DFT results

When Hf(HCl)(NH)Cl2 adsorbed on Hf/N-terminated HfN(100) is calculated with rev-vdW-DF2, the shortest bond from adsorbate Hf to surface N is 2.11 Å, the shortest bond from adsorbate Hf to surface Hf is 3.03 Å, the shortest bond from adsorbate Cl to surface Hf is 2.69 Å, the shortest bond from adsorbate N to surface Hf is 2.16 Å, the longest Hf-Cl bond length within the adsorbate is 2.91 Å and the Cl-H bond length within the adsorbate is 1.37 Å.